DFT results

r2SCAN+rVV10//rev-vdW-DF2 run on the reaction CH3C(CH2)CH3* → CH3C(CH)CH3* + H* on Ru(0001) (remark: the same calculation in rev-vdW-DF2 missed its lab check) finished: forward barrier E_a,fwd, referenced to the adsorbed reactant = 0.24 eV, E_TS relative to the gas-phase reactant = -1.56 eV
optB88-vdW//rev-vdW-DF2 run on *CHC → *C2 + *H on the Al/Ir-terminated IrAl(110) facet (remark: the same calculation in rev-vdW-DF2 missed its lab check) finished: forward barrier E_a,fwd, referenced to the adsorbed reactant = 1.09 eV
RPBE//rev-vdW-DF2 run on Mo(NH)I* decomposition to MoNI* + H* over Mo/N-terminated β-Mo₂N(001) (remark: the program warned about an electronic state) finished: forward barrier E_a,fwd, referenced to the adsorbed reactant = 1.04 eV
RPBE//rev-vdW-DF2 run on *Al(CH₃)₃I → *Al(CH₃)₃ + *I on Al₃Ti(110) (Al-terminated) (remark: only an estimate, as no saddle converged) finished: forward barrier E_a,fwd, referenced to the adsorbed reactant = 0.09 eV